Calculated properties

formula  symmetry  system  method  result
HfNi2Ga5  I4/mmm  -  r2SCAN meta-GGA  Ni–Ga nearest-neighbor distance 2.39 Å; Hf–Ga nearest-neighbor distance 2.80 Å
NbSbO5  C2/c  -  r2SCAN shifted to the HSE06 gap  absorption threshold for vertical transitions at α = 1 μm⁻¹ 4.67 eV; calculated E_onset − E_g 0.84 eV; absorption threshold for vertical transitions at α = 10 μm⁻¹ 5.20 eV; α at 589 nm (direct transitions only) 0.00 per μm; ideal solar cell efficiency for a 0.5 μm thick absorber with direct absorption only 0.0 %
Co2PdSn4  R-3m  -  r2SCAN meta-GGA  bandgap calculated with spin–orbit coupling (SOC) 0.00 eV
Co2RuIr2  P-3m1  99Ru Mössbauer effect  r2SCAN meta-GGA  Ru isomer shift δ (vs. Ru metal) -0.07 mm/s; Mössbauer quadrupole coupling of ruthenium 0.04 mm/s; EFG tensor eigenvalue V_zz for Ru 0.58 ×10²¹ V/m²; quadrupole asymmetry parameter for ruthenium 0.00
Rh2CuZn  Cm  -  r2SCAN meta-GGA  V/N 13.2 A^3/atom
C10H18N2O2  P-1  -  r2SCAN+rVV10 shifted to the HSE06 gap  index of refraction at 589 nm along a principal axis tilted 44° from b 1.54; refractive index at 589 nm in a direction 29° from the a axis 1.60; principal refractive index at 589 nm (axis inclined 49° to c) 1.72
Mg3Mn2Al18  Fd-3m  -  r2SCAN meta-GGA  Bader volume averaged over Mg sites 7.0 Å^3; Bader volume averaged over Mn sites 20.6 Å^3; Bader volume averaged over Al sites 17.2 Å^3
CeThS4  P4/mmm  -  r2SCAN meta-GGA  V/N 24.2 A^3/atom
Cs4PbNp3O12  Im-3m  -  r2SCAN+U  Bader volume averaged over Cs sites 28.8 Å^3; Bader volume averaged over Pb sites 20.7 Å^3; Bader volume averaged over Np sites 14.3 Å^3; Bader volume averaged over O sites 14.1 Å^3
C28H30O2S2  P-1  -  HSE06 hybrid DFT  calculated bandgap energy 1.36 eV
Pd14CuIn  Amm2  -  r2SCAN meta-GGA  DOS at the Fermi level 1.08 per eV per atom
BiFe(BO3)2  R-3  -  r2SCAN+U  2p orbital population per B atom (occupied states) 1.0; boron 2p band centre (filled states only, valence band top at zero) -5.07 eV; 2p orbital population per O atom (occupied states) 5.0; oxygen 2p band centre (filled states only, valence band top at zero) -3.53 eV
Ba3Sn2Sb4  C2/m  -  r2SCAN+rVV10  reflectivity at 450 nm 45 %; reflectivity at 550 nm 45 %; reflectivity at 633 nm 43 %; reflectivity at 650 nm 42 %
Zr3NiGa3  C2/m  -  r2SCAN meta-GGA  ε″ (interband, 0.5 eV) 78; ε″ (interband, 0.75 eV) 46; ε″ (interband, 1 eV) 30; ε″ (interband, 1.25 eV) 21; ε″ (interband, 1.5 eV) 20; ε″ (interband, 2 eV) 15
ZnInGaTe2Se2  P1  -  r2SCAN+rVV10  EFG tensor eigenvalue V_zz for Zn -0.80 ×10²¹ V/m²; quadrupole asymmetry parameter for zinc 0.48; absolute value of the nuclear quadrupole coupling constant of zinc 2.37 MHz; highest-frequency Zn NQR line 0.683 MHz; EFG tensor eigenvalue V_zz for In 0.73 ×10²¹ V/m²; quadrupole asymmetry parameter for indium 0.55
V5Ni4Pd  P4/mmm  -  r2SCAN meta-GGA  modulus of rigidity 86.4 GPa; Young's modulus 226 GPa; Poisson's ratio σ 0.31; D_calc 8.12 g cm⁻³; bulk modulus (K) 197 GPa; universal anisotropy 2.0